{"formula": "rhombohedral GeSb2Se2Te2", "sg": "No. 160", "xc": "TPSS", "hole conductivity effective mass (directional harmonic mean) [m_e]": 0.312}
{"formula": "(100) orthorhombic TaMo surface", "sg": "No. 65", "case": "9.7 Å film", "xc": "DFT-r2SCAN", "DOS(E_F) [states/eV per atom]": 1.112}
{"formula": "tetragonal Ba2CuScO4", "sg": "No. 123", "case": "neutral native Sc interstitial, 32-atom cell, from the pure elements", "xc": "DFT-PBE", "remark": "doubtful: it includes the strain energy of another functional's geometry", "E_form [eV]": 1.31}
{"formula": "(11-20) trigonal CdZnO2 surface", "sg": "No. 156", "case": "8.4 Å film", "xc": "MACE-MPA-0 (machine-learned potential)", "surface energy [J/m²]": 0.60}